Simulation summary

- Y8P3OS4 (R-3m): r2SCAN meta-GGA average Y Bader charge 1.78 e, average P Bader charge -2.08 e, average O Bader charge -1.58 e, average S Bader charge -1.61 e
- Li2AgBi3Se6 (C2/m): r2SCAN meta-GGA average Li Bader charge 0.91 e, average Ag Bader charge 0.41 e, average Bi Bader charge 1.16 e, average Se Bader charge -0.95 e
- La3Sb2Te (P-3m1): r²SCAN+rVV10 average La Bader charge 1.57 e, average Sb Bader charge -1.67 e, average Te Bader charge -1.38 e
- Y4IrAg (F-43m): r2SCAN meta-GGA average Y Bader charge 1.18 e, average Ir Bader charge -2.93 e, average Ag Bader charge -1.60 e
- La6As3Se2S (C2/m): r²SCAN+rVV10 average La Bader charge 1.62 e, average As Bader charge -1.78 e, average Se Bader charge -1.44 e, average S Bader charge -1.51 e
- ScPtCu (Cmcm): r2SCAN meta-GGA average Sc Bader charge 1.64 e, average Pt Bader charge -1.42 e, average Cu Bader charge -0.22 e
- NiV2O6 (P42/mnm): r²SCAN+U average Ni Bader charge 1.41 e, average V Bader charge 2.41 e, average O Bader charge -1.04 e
- Ba2Pd2In (C2/c): r2SCAN meta-GGA average Ba Bader charge 1.15 e, average Pd Bader charge -1.00 e, average In Bader charge -0.30 e
- Y3Rh5B2 (P4/mbm): r2SCAN meta-GGA average Y Bader charge 1.65 e, average Rh Bader charge -0.93 e, average B Bader charge -0.15 e
- ZrZnIn (P63/mmc): r2SCAN meta-GGA average Zr Bader charge 1.18 e, average Zn Bader charge -0.50 e, average In Bader charge -0.68 e
- C16H28Cl2N4PdS2 (P-1): r²SCAN+rVV10 average N Bader charge -1.34 e, average H Bader charge 0.06 e, average Pd Bader charge 0.58 e, average C Bader charge 0.27 e, average S Bader charge -0.06 e, average Cl Bader charge -0.58 e
- Li3Sc3ZrS8 (R-3m): r2SCAN meta-GGA average Li Bader charge 0.91 e, average Sc Bader charge 1.88 e, average Zr Bader charge 2.22 e, average S Bader charge -1.32 e
- HfTa2Nb (Immm): r2SCAN meta-GGA average Hf Bader charge 0.86 e, average Ta Bader charge -0.31 e, average Nb Bader charge -0.23 e
- Ti3NiIr2InAl2 (Amm2): r2SCAN meta-GGA average Ti Bader charge 1.45 e, average Ni Bader charge -2.34 e, average Ir Bader charge -2.59 e, average In Bader charge -0.06 e, average Al Bader charge 1.61 e
- Sr6Sn2O (P21/c): r2SCAN meta-GGA average Sr Bader charge 1.25 e, average Sn Bader charge -2.52 e, average O Bader charge -1.56 e
- NiRh4Pt7 (P-3m1): r2SCAN meta-GGA average Ni Bader charge 0.43 e, average Rh Bader charge 0.16 e, average Pt Bader charge -0.15 e
- TiAsSe4 (C2/m): r²SCAN+rVV10 average Ti Bader charge 1.71 e, average As Bader charge 0.66 e, average Se Bader charge -0.59 e
- YRuGeSi (P21/m): r2SCAN meta-GGA average Y Bader charge 1.70 e, average Ru Bader charge -1.36 e, average Ge Bader charge -0.84 e, average Si Bader charge 0.50 e
- Cr3Ti(PO4)6 (P1): r²SCAN+U average Cr Bader charge 2.28 e, average Ti Bader charge 2.52 e, average P Bader charge 3.91 e, average O Bader charge -1.37 e
- LaAc3Al4O12 (R-3m): r2SCAN meta-GGA average La Bader charge 2.16 e, average Al Bader charge 2.59 e, average Ac Bader charge 2.27 e, average O Bader charge -1.61 e
- C9H11IO3 (P-1): r²SCAN+rVV10 average C Bader charge 0.26 e, average H Bader charge 0.11 e, average O Bader charge -1.19 e, average I Bader charge 0.04 e
- Ba4Rh3NbO12 (R-3m): r2SCAN meta-GGA average Ba Bader charge 1.62 e, average Rh Bader charge 1.47 e, average Nb Bader charge 2.79 e, average O Bader charge -1.14 e
- Co10GeB3 (Fm-3m): r2SCAN meta-GGA average Co Bader charge 0.12 e, average Ge Bader charge 0.26 e, average B Bader charge -0.48 e
- Mg2Ga9Sn (P4/mmm): r2SCAN meta-GGA average Mg Bader charge 1.57 e, average Ga Bader charge -0.36 e, average Sn Bader charge 0.09 e
- Ag2CdCl4 (I-42m): r²SCAN+rVV10 average Ag Bader charge 0.57 e, average Cd Bader charge 1.17 e, average Cl Bader charge -0.58 e
- LiBaMnO3 (Cmcm): r²SCAN+U average Li Bader charge 0.89 e, average Ba Bader charge 1.53 e, average Mn Bader charge 1.70 e, average O Bader charge -1.37 e
- Ca3Pd3Tl2Pb (Amm2): r2SCAN meta-GGA average Ca Bader charge 1.39 e, average Pd Bader charge -1.03 e, average Tl Bader charge -0.37 e, average Pb Bader charge -0.33 e
- Sr3PtSn2 (Pnma): r2SCAN meta-GGA average Sr Bader charge 1.34 e, average Pt Bader charge -1.54 e, average Sn Bader charge -1.25 e
- K4MgW3O12 (P-1): r2SCAN meta-GGA average K Bader charge 0.88 e, average Mg Bader charge 1.78 e, average W Bader charge 2.92 e, average O Bader charge -1.17 e
- Y2AuTe (Cmcm): r²SCAN+rVV10 average Y Bader charge 1.72 e, average Au Bader charge -1.95 e, average Te Bader charge -1.48 e
- TmPdZn (P-62m): r2SCAN meta-GGA average Tm Bader charge 1.60 e, average Pd Bader charge -1.42 e, average Zn Bader charge -0.18 e
- Fe2(C2O4)(HPO4)2·4H2O (P21/c): r²SCAN+U+rVV10 average Fe Bader charge 2.03 e, average H Bader charge 0.65 e, average C Bader charge 1.76 e, average P Bader charge 3.89 e, average O Bader charge -1.37 e